Simulation summary

With r2SCAN, we obtain for the Zr-Fe-Au compound ZrFe4Au (space group #216) a magnetic moment of 1.5 μB/atom.
With r2SCAN+rVV10, we obtain for KVH2Cl8 (space group #2) a volume of 24 Å³/atom.